crystal, symmetry, method, calculated bandgap [eV]
RbCeTe₂, R3̄m, HSE06, 2.27
PbCo2Cl6, C2/m, HSE06, 3.90
Cs₂ThBr₈, C2/m, HSE06, 3.25
Y4SbSe2, Cmcm, r2SCAN+rVV10, 0.00